{"compound": "Sr2GeSe3", "space_group": "P-3m1, #164", "method": "PET-OMat-S (machine-learned potential)", "elastic modulus C44 [GPa]": 37.44, "isotropic Poisson ratio (VRH)": 0.242, "polycrystalline longitudinal elastic wave velocity v_l [km s⁻¹]": 4.176, "polycrystalline transverse sound velocity [km s⁻¹]": 2.435, "Debye temperature (elastic) [K]": 262.9}
{"compound": "Hg3Be2Se5", "space_group": "R3m, #160", "method": "SevenNet-0 (machine-learned potential)", "elastic modulus C44 [GPa]": 11.02, "isotropic Poisson ratio (VRH)": 0.393, "polycrystalline longitudinal elastic wave velocity v_l [km s⁻¹]": 3.190, "polycrystalline transverse sound velocity [km s⁻¹]": 1.342, "Debye temperature (elastic) [K]": 154.5}
{"compound": "Pd2Au2Sn", "space_group": "I4/mmm", "method": "PET-OMAD-S (machine-learned potential)", "elastic modulus C44 [GPa]": 39.70, "isotropic Poisson ratio (VRH)": 0.446}
{"compound": "BaSrZnGe", "space_group": "R3m, #160", "method": "PET-OMat-S (machine-learned potential)", "elastic modulus C44 [GPa]": 0.94, "isotropic Poisson ratio (VRH)": 0.339, "polycrystalline longitudinal elastic wave velocity v_l [km s⁻¹]": 2.720, "polycrystalline transverse sound velocity [km s⁻¹]": 1.343, "Debye temperature (elastic) [K]": 136.2}
{"compound": "Ag2HgSnTe4", "space_group": "I-42m", "method": "PET-OMAD-S (machine-learned potential)", "elastic modulus C44 [GPa]": 17.33, "isotropic Poisson ratio (VRH)": 0.367, "polycrystalline longitudinal elastic wave velocity v_l [km s⁻¹]": 2.948, "polycrystalline transverse sound velocity [km s⁻¹]": 1.349, "Debye temperature (elastic) [K]": 141.1}
{"compound": "MoSi2-type Ti2Pd", "method": "PET-OMAD-S (machine-learned potential)", "elastic modulus C44 [GPa]": 85.58, "isotropic Poisson ratio (VRH)": 0.341, "polycrystalline longitudinal elastic wave velocity v_l [km s⁻¹]": 5.302, "polycrystalline transverse sound velocity [km s⁻¹]": 2.604, "Debye temperature (elastic) [K]": 348.9}
{"compound": "V2Al", "space_group": "I4/mmm, #139", "method": "PET-MAD-S 1.6 (machine-learned potential)", "elastic modulus C44 [GPa]": 84.25, "isotropic Poisson ratio (VRH)": 0.294, "polycrystalline longitudinal elastic wave velocity v_l [km s⁻¹]": 6.836, "polycrystalline transverse sound velocity [km s⁻¹]": 3.691, "Debye temperature (elastic) [K]": 508.1}
{"compound": "In2GaPSb2", "space_group": "P3m1, #156", "method": "MACE-MPA-0 (machine-learned potential)", "elastic modulus C44 [GPa]": 18.13, "isotropic Poisson ratio (VRH)": 0.310, "empirical Vickers hardness estimate [GPa]": 3.253, "polycrystalline longitudinal elastic wave velocity v_l [km s⁻¹]": 3.884, "polycrystalline transverse sound velocity [km s⁻¹]": 2.039, "Debye temperature (elastic) [K]": 216.9}
{"compound": "Hf3VCN3", "space_group": "I4mm, #107", "method": "PET-OMat-S (machine-learned potential)", "remark": "not the ground state", "elastic modulus C44 [GPa]": 130.6, "isotropic Poisson ratio (VRH)": 0.241, "polycrystalline longitudinal elastic wave velocity v_l [km s⁻¹]": 6.147, "polycrystalline transverse sound velocity [km s⁻¹]": 3.592, "Debye temperature (elastic) [K]": 527.2}
{"compound": "La2Ni3P4", "space_group": "P-4m2, #115", "method": "PET-OMat-S (machine-learned potential)", "elastic modulus C44 [GPa]": 85.17, "isotropic Poisson ratio (VRH)": 0.245, "polycrystalline longitudinal elastic wave velocity v_l [km s⁻¹]": 5.792, "polycrystalline transverse sound velocity [km s⁻¹]": 3.366, "Debye temperature (elastic) [K]": 435.0}
{"compound": "LaAuSi", "space_group": "P6_3mc, #186", "method": "MACE-MPA-0 (machine-learned potential)", "remark": "doubtful", "elastic modulus C44 [GPa]": 35.56, "isotropic Poisson ratio (VRH)": 0.262, "polycrystalline longitudinal elastic wave velocity v_l [km s⁻¹]": 3.699, "polycrystalline transverse sound velocity [km s⁻¹]": 2.101, "Debye temperature (elastic) [K]": 242.6}
{"compound": "HfZrCu", "space_group": "P4/nmm, #129", "method": "MACE-MPA-0 (machine-learned potential)", "elastic modulus C44 [GPa]": 67.44, "isotropic Poisson ratio (VRH)": 0.306, "polycrystalline longitudinal elastic wave velocity v_l [km s⁻¹]": 4.225, "polycrystalline transverse sound velocity [km s⁻¹]": 2.233, "Debye temperature (elastic) [K]": 277.5}
{"compound": "Ag2HgSnSe4", "space_group": "I-42m, #121", "method": "LDA", "elastic modulus C44 [GPa]": 21.72, "maximum phonon frequency at Γ (simulation cell) [cm⁻¹]": 223.1, "isotropic Poisson ratio (VRH)": 0.386, "polycrystalline longitudinal elastic wave velocity v_l [km s⁻¹]": 3.444, "polycrystalline transverse sound velocity [km s⁻¹]": 1.484, "Debye temperature (elastic) [K]": 167.2}
{"compound": "La6BiAsO12", "space_group": "R-3, #148", "method": "GGA-PBEsol", "elastic modulus C44 [GPa]": 38.95, "maximum phonon frequency at Γ (simulation cell) [cm⁻¹]": 493.9, "isotropic Poisson ratio (VRH)": 0.354, "polycrystalline longitudinal elastic wave velocity v_l [km s⁻¹]": 5.177, "polycrystalline transverse sound velocity [km s⁻¹]": 2.463, "Debye temperature (elastic) [K]": 320.8}
{"compound": "WRuCu2", "space_group": "I4/mmm", "method": "MACE-MPA-0 (machine-learned potential)", "elastic modulus C44 [GPa]": 120.1, "isotropic Poisson ratio (VRH)": 0.357, "polycrystalline longitudinal elastic wave velocity v_l [km s⁻¹]": 5.155, "polycrystalline transverse sound velocity [km s⁻¹]": 2.431, "Debye temperature (elastic) [K]": 342.3}
{"compound": "MgNiPd2", "space_group": "P4/mmm, #123", "method": "GGA-PBEsol", "elastic modulus C44 [GPa]": 98.35, "isotropic Poisson ratio (VRH)": 0.358, "polycrystalline longitudinal elastic wave velocity v_l [km s⁻¹]": 4.916, "polycrystalline transverse sound velocity [km s⁻¹]": 2.313, "Debye temperature (elastic) [K]": 323.8}
{"compound": "KTlO2", "space_group": "P-3m1, #164", "method": "SevenNet-0 (machine-learned potential)", "elastic modulus C44 [GPa]": 9.44, "isotropic Poisson ratio (VRH)": 0.380, "polycrystalline longitudinal elastic wave velocity v_l [km s⁻¹]": 3.637, "polycrystalline transverse sound velocity [km s⁻¹]": 1.598, "Debye temperature (elastic) [K]": 210.5}
{"compound": "BaTe", "space_group": "P63/mmc", "method": "PET-OMAD-S (machine-learned potential)", "elastic modulus C44 [GPa]": 20.09, "isotropic Poisson ratio (VRH)": 0.264, "polycrystalline longitudinal elastic wave velocity v_l [km s⁻¹]": 3.048, "polycrystalline transverse sound velocity [km s⁻¹]": 1.726, "Debye temperature (elastic) [K]": 164.7}
{"compound": "ScAl4P5", "space_group": "I-4, #82", "method": "GFN1-xTB (tight binding)", "elastic modulus C44 [GPa]": 39.43, "isotropic Poisson ratio (VRH)": 0.323, "polycrystalline longitudinal elastic wave velocity v_l [km s⁻¹]": 6.772, "polycrystalline transverse sound velocity [km s⁻¹]": 3.465, "Debye temperature (elastic) [K]": 416.2}
{"compound": "HgCd5Se2Te4", "space_group": "P3m1, #156", "method": "PET-OMat-S (machine-learned potential)", "elastic modulus C44 [GPa]": 12.14, "isotropic Poisson ratio (VRH)": 0.333, "polycrystalline longitudinal elastic wave velocity v_l [km s⁻¹]": 3.076, "polycrystalline transverse sound velocity [km s⁻¹]": 1.540, "Debye temperature (elastic) [K]": 158.4}
{"compound": "Ti3Mo3Ge2Si", "space_group": "P-62m", "method": "SevenNet-0 (machine-learned potential)", "elastic modulus C44 [GPa]": 47.44, "isotropic Poisson ratio (VRH)": 0.376, "polycrystalline longitudinal elastic wave velocity v_l [km s⁻¹]": 5.425, "polycrystalline transverse sound velocity [km s⁻¹]": 2.417, "Debye temperature (elastic) [K]": 324.9}
{"compound": "La2NiPd", "space_group": "P4/mmm, #123", "method": "PET-OMat-S (machine-learned potential)", "elastic modulus C44 [GPa]": 7.09, "isotropic Poisson ratio (VRH)": 0.412, "polycrystalline longitudinal elastic wave velocity v_l [km s⁻¹]": 3.206, "polycrystalline transverse sound velocity [km s⁻¹]": 1.237, "Debye temperature (elastic) [K]": 145.7}
{"compound": "Cu5InSb", "space_group": "P4/mmm", "method": "PET-OMat-S (machine-learned potential)", "elastic modulus C44 [GPa]": 33.39, "isotropic Poisson ratio (VRH)": 0.416}
{"compound": "MgZn4O5", "space_group": "I-4, #82", "method": "SevenNet-l3i5 (machine-learned potential)", "elastic modulus C44 [GPa]": 64.83, "isotropic Poisson ratio (VRH)": 0.360, "polycrystalline longitudinal elastic wave velocity v_l [km s⁻¹]": 6.085, "polycrystalline transverse sound velocity [km s⁻¹]": 2.849, "Debye temperature (elastic) [K]": 413.0}
{"compound": "Al6As5Sb", "space_group": "P3m1, #156", "method": "PET-MAD-S 1.6 (machine-learned potential)", "elastic modulus C44 [GPa]": 30.49, "isotropic Poisson ratio (VRH)": 0.263, "empirical Vickers hardness estimate [GPa]": 5.557, "polycrystalline longitudinal elastic wave velocity v_l [km s⁻¹]": 5.491, "polycrystalline transverse sound velocity [km s⁻¹]": 3.113, "Debye temperature (elastic) [K]": 357.3}
{"compound": "Cs2MgPbS4", "space_group": "I-42m, #121", "method": "PET-OMAD-S (machine-learned potential)", "elastic modulus C44 [GPa]": 9.60, "isotropic Poisson ratio (VRH)": 0.257, "polycrystalline longitudinal elastic wave velocity v_l [km s⁻¹]": 2.916, "polycrystalline transverse sound velocity [km s⁻¹]": 1.667, "Debye temperature (elastic) [K]": 178.8}
{"compound": "Zr2VC3", "space_group": "P4/mmm, #123", "method": "PET-OMat-S (machine-learned potential)", "elastic modulus C44 [GPa]": 144.9, "isotropic Poisson ratio (VRH)": 0.213, "polycrystalline longitudinal elastic wave velocity v_l [km s⁻¹]": 8.325, "polycrystalline transverse sound velocity [km s⁻¹]": 5.025, "Debye temperature (elastic) [K]": 726.5}
{"compound": "Nb2PtCu", "space_group": "I4/mmm", "method": "PET-OMat-S (machine-learned potential)", "elastic modulus C44 [GPa]": 106.0, "isotropic Poisson ratio (VRH)": 0.327}
{"compound": "WPt2Al", "space_group": "P4/mmm", "method": "PET-OMAD-S (machine-learned potential)", "elastic modulus C44 [GPa]": 110.3, "isotropic Poisson ratio (VRH)": 0.314, "polycrystalline longitudinal elastic wave velocity v_l [km s⁻¹]": 4.738, "polycrystalline transverse sound velocity [km s⁻¹]": 2.469, "Debye temperature (elastic) [K]": 336.4}
{"compound": "ScHfPtPd", "space_group": "F-43m", "method": "GGA-PBEsol", "elastic modulus C44 [GPa]": 53.38, "direction-averaged Drude plasma frequency [eV]": 5.812, "orientationally averaged ρλ figure of merit [10⁻¹⁶ Ω m²]": 7.911, "isotropic Poisson ratio (VRH)": 0.388, "polycrystalline longitudinal elastic wave velocity v_l [km s⁻¹]": 4.128, "polycrystalline transverse sound velocity [km s⁻¹]": 1.769}
{"compound": "LaAgO", "space_group": "P4/nmm", "method": "SevenNet-0 (machine-learned potential)", "elastic modulus C44 [GPa]": 2.33, "isotropic Poisson ratio (VRH)": 0.417, "polycrystalline longitudinal elastic wave velocity v_l [km s⁻¹]": 3.262, "polycrystalline transverse sound velocity [km s⁻¹]": 1.231, "Debye temperature (elastic) [K]": 148.2}
{"compound": "Ti3RuPd4", "space_group": "P4/mmm", "method": "MACE-MPA-0 (machine-learned potential)", "elastic modulus C44 [GPa]": 61.46, "isotropic Poisson ratio (VRH)": 0.358, "polycrystalline longitudinal elastic wave velocity v_l [km s⁻¹]": 4.983, "polycrystalline transverse sound velocity [km s⁻¹]": 2.344, "Debye temperature (elastic) [K]": 315.9}